1. Si2C3 (space group R3m), at p = 6 GPa: rev-vdW-DF2 DOS within ~0.2 eV of EF 0.214 states/eV per atom
2. AsNbO4 (space group Pna21), uniaxial strain ε = +0.8% along [001]: DFT (PBEsol) strain energy Es 0.345 meV per atom, uniaxial stress (tension positive) 1.219 GPa
3. Li2ZrWO6 (space group R3): DFT (PBE) cell volume per atom 11 Å3/atom
4. Cs2NaLaCl6 (cesium sodium lanthanum chloride) (space group P4/mmm): MACE-MPA-0 (machine-learned potential) incompressibility 16 GPa
5. Ta3VO10 (tantalum vanadium oxide) (space group Pm), uniaxial strain ε = -1% along [100]: PET-OMat-S (machine-learned potential) cell volume per atom 14 Å3/atom
6. LiAgF2 (space group R-3m): DFT (PBEsol) C33 245.3 GPa, C44 0.74 GPa, Poisson's ratio from the Hill-averaged bulk and shear moduli 0.395
7. Mg3Zn2O5 (space group R-3m): DFT (PBEsol) theoretical minimum direct band gap 2.837 eV
8. Rb2Na2Se3S3 (space group Cm): PET-MAD-S 1.6 (machine-learned potential) min. optical phonon freq. at Γ (imag. as negative) 15.07 cm-1
9. FeIr3Sn4 intermetallic (space group R3), (0001)-plane biaxial strain: +2.4%, cell clamped out of plane: DFT (PBEsol) (remark: not the ground state) net magnetic moment μ 0.2 μB/atom
10. GaAl5N6 (space group P31m), -1% biaxial strain in the (11-20) plane: DFT (PBE) min. optical phonon freq. at Γ (imag. as negative) 202.0 cm-1, average ε∞ 4.706, zero-frequency electronic refractive index (directional average) 2.169
11. MgZnO2 (magnesium zinc oxide) (space group P3m1): DFT (PBE) incompressibility 121 GPa
12. Pb2Se2VO8Cl (space group P21), at p = 6 GPa: DFT (PBEsol) theoretical energy gap 1.0 eV; vs experimental value: Pb2Se2VO8Cl (monoclinic) at ambient pressure: band gap = 2.41 eV
13. Y3Ti3Al2C2 (yttrium titanium aluminum carbide) (space group P4mm): PET-OMat-S (machine-learned potential) (remark: without LO-TO splitting) highest phonon wavenumber at q = 0 (without LO–TO splitting) 683 cm-1
14. LaPb2NbO6 (lanthanum lead niobium oxide) (space group Amm2), biaxial ε∥ = +1.5%, (001) plane: DFT (PBE) cell volume per atom 19 Å3/atom
15. GaAlBP3 (space group Cm): rev-vdW-DF2 theoretical energy gap 0.0 eV
16. CuHf intermetallic (space group Pm-3m): DFT (PBEsol) (remark: doubtful) net magnetic moment μ 0.2 μB/atom